First-principles data

[r2SCAN+rVV10] KVMoCl6 (space group P3): formation enthalpy = -1.66 eV/atom
[r2SCAN] K2Mn3CuP3 (space group P4/nmm): formation enthalpy = -0.57 eV/atom
[r2SCAN] SrNb2O6 (space group P21/c): formation enthalpy = -3.13 eV/atom
[r2SCAN] LiAgS (space group Cmme): formation enthalpy = -0.83 eV/atom
[r2SCAN+U] BeCr2F7 (space group C2/c): formation enthalpy = -3.03 eV/atom
[r2SCAN+rVV10] K3VS4 (space group I-43m): formation enthalpy = -1.34 eV/atom
[r2SCAN] MoPt2 (space group Immm): formation enthalpy = -0.39 eV/atom
[r2SCAN] LiCr2F6 (space group P4_2nm): formation enthalpy = -2.99 eV/atom
[r2SCAN] U2FeOs (space group P2_13): formation enthalpy = -0.04 eV/atom
[r2SCAN] TlNiO3 (space group Pnma): formation enthalpy = -0.89 eV/atom
[PBE] K2(NH3)H2 (space group P-1): formation enthalpy = -0.25 eV/atom
[r2SCAN] Mn4RuCu (space group P4/nmm): formation enthalpy = -0.12 eV/atom
[r2SCAN] Ti3Te (space group Fm-3m): formation enthalpy = -0.18 eV/atom
[r2SCAN] Cs2CuB2O5 (space group Cc): formation enthalpy = -1.99 eV/atom
[r2SCAN] Na4NiPtP4 (space group C2/m): formation enthalpy = -0.55 eV/atom
[PBE] LiSr4As2Te (space group I4/mcm): formation enthalpy = -1.04 eV/atom
[r2SCAN] Th3NiPt2Al3 (space group P-62m): formation enthalpy = -0.96 eV/atom
[PBE] trirutile CoSb2O6: formation enthalpy = -1.21 eV/atom
[r2SCAN+U] Li2FeO3 (space group C2/m): formation enthalpy = -1.85 eV/atom
[PBE] FeNi2Ir (space group P4/mmm): formation enthalpy = -0.05 eV/atom
[rev-vdW-DF2] NaAuTe (space group Cmcm): formation enthalpy = -0.48 eV/atom
[r2SCAN+rVV10] Np2C (space group R-3m), no spin: formation enthalpy = 0.07 eV/atom
[r2SCAN] TlPb2TaSe5 (space group I4/mcm): formation enthalpy = -0.58 eV/atom
[r2SCAN] RhAsS (space group Pmn2_1): formation enthalpy = -0.71 eV/atom
[r2SCANh] CsAgCoF6 (space group C2/c): formation enthalpy = -2.22 eV/atom
[PBE] RbNdZnTe3 (space group Cmcm): formation enthalpy = -1.09 eV/atom
[r2SCAN+rVV10] CuMnF4 (space group Pmc2_1): formation enthalpy = -2.26 eV/atom
[r2SCAN+rVV10] BaSrI4 (space group P-6): formation enthalpy = -2.01 eV/atom
[r2SCAN] Mn2CuH4 (space group Fd-3m): formation enthalpy = 0.07 eV/atom
[r2SCAN+U] CdCoTc2O6 (space group R-3): formation enthalpy = -1.56 eV/atom
[r2SCAN+U] Ni5HfO4(BO3)2 (space group Pnma): formation enthalpy = -2.09 eV/atom
[r2SCAN] Co2Ni2PdZn5 (space group P4/mmm): formation enthalpy = -0.20 eV/atom